Calculated properties

[r2SCAN+rVV10] O-covered Ag(100) at a coverage of 18.1 O atoms/nm², starting from the clean surface, removal of one surface atom as AgO(g), 1.33 nm² surface cell (remark: not checked against measurements; a rebuilt layer, which a real surface needn't reach; an upper bound; the slab may be too thin): energy cost of removal at the easiest site found, with any ligands abstracted from the surface = 4.62 eV
[rev-vdW-DF2//r2SCAN+rVV10] I-covered Ru(0001) at a coverage of 11.9 I atoms/nm², starting from the clean surface, removal of one surface atom as RuI2(g), 0.76 nm² surface cell (remark: not checked against measurements; a rebuilt layer, which a real surface needn't reach; an upper bound): energy cost of removal at the easiest site found, with any ligands abstracted from the surface = 3.08 eV
[RPBE//r2SCAN+rVV10] initially bare α-MoO3(010), after adsorbing 10.8 HCl per nm², removal of one surface atom as H2O(g), 1.29 nm² cell (remark: not checked against measurements; a rebuilt layer, which a real surface needn't reach; an upper bound; the slab may be too thin): energy cost of removal at the easiest site found, with any ligands abstracted from the surface = 0.15 eV
[RPBE//r2SCAN+rVV10] cubic-phase TaN (100) surface, bare before adsorption, with 5.2 × 10¹⁴ F atoms/cm² adsorbed, removal of one surface atom as TaF(g), 0.77 nm² surface cell (remark: not checked against measurements; an upper bound; r2SCAN+rVV10's magnetism here may be an artefact; the starting surface has a lower form): energy cost of removal at the easiest site found, with any ligands abstracted from the surface = 6.58 eV
[rev-vdW-DF2//r2SCAN+rVV10] F-covered Rh(100) at a coverage of 3.5 F atoms/nm², starting from the clean surface, removal of one surface atom as RhF3(g), 1.15 nm² surface cell (remark: not checked against measurements; an upper bound): energy cost of removal at the easiest site found, with any ligands abstracted from the surface = 5.91 eV
[r2SCAN+rVV10] AlN(0001) with 75% of the surface Al atoms terminated by NH₂ and 25% by NH₃, after adsorption of 6.0 HCl/nm², removal of one surface atom as AlCl3(g), 1.00 nm² surface cell (remark: not checked against measurements; an upper bound; the polar slab has an unscreened field): energy cost of removal at the easiest site found, with any ligands abstracted from the surface = 7.12 eV
[HSE06//r2SCAN+rVV10] α-quartz SiO2(10-10) with 7.6 vicinal silanols per nm², after replacing 7.6 OH per nm² by F, removal of one surface atom as SiF4(g), 1.31 nm² cell (remark: not checked against measurements; an upper bound): energy cost of removal at the easiest site found, with any ligands abstracted from the surface = 8.61 eV
[HSE06//r2SCAN+rVV10] initially bare amorphous InGaZnO₄ surface at an adsorbed HBr coverage of 7.7 nm⁻², removal of one surface atom as H2O(g), 1.16 nm² surface cell (remark: not checked against measurements; a rebuilt layer, which a real surface needn't reach; an upper bound; one patch of a glass that a learned potential made): energy cost of removal at the easiest site found, with any ligands abstracted from the surface = 0.67 eV
[rev-vdW-DF2//r2SCAN+rVV10] initially clean InP(110) after adsorption of 10.9 I atoms per nm², removal of one surface atom as InI3(g), 1.47 nm² surface cell (remark: not checked against measurements; a rebuilt layer, which a real surface needn't reach; an upper bound): energy cost of removal at the easiest site found, with any ligands abstracted from the surface = 1.03 eV
[RPBE//r2SCAN+rVV10] Ge(111) bearing one H per top Ge atom, following adsorption of 1.6 H per nm², removal of one surface atom as GeH4(g), 1.25 nm² surface cell (remark: not checked against measurements; a rebuilt layer, which a real surface needn't reach; an upper bound): energy cost of removal at the easiest site found, with any ligands abstracted from the surface = 1.41 eV
[r2SCAN+rVV10] diamond(100)-(2×1), with one H on each dimer atom, after adsorbing 1.0 O per nm², removal of one surface atom as CO(g), 1.01 nm² surface cell (remark: not checked against measurements; a rebuilt layer, which a real surface needn't reach; an upper bound): energy cost of removal at the easiest site found, with any ligands abstracted from the surface = 4.24 eV
[r2SCAN+rVV10] initially bare TiN(100), after adsorbing 8.4 I per nm², removal of one surface atom as TiI4(g), 0.71 nm² cell (remark: not checked against measurements; an upper bound): energy cost of removal at the easiest site found, with any ligands abstracted from the surface = 3.08 eV